| Compound | Symmetry | Case | Method | Remark | Result |
|---|---|---|---|---|---|
| marcasite-type RuAs2 | - | +0.8% biaxial strain in the (001) plane | PBEsol | without LO-TO splitting | top zone-centre optical mode 298 cm^-1 |
| W3Mo | P2/m, No. 10 | +1.5% uniaxial strain along [100], other dimensions held | SevenNet-l3i5 (machine-learned potential) | - | E(ε) − E(0) 4.612 meV atom⁻¹; σ (uniaxial, tension positive) 5.987 GPa |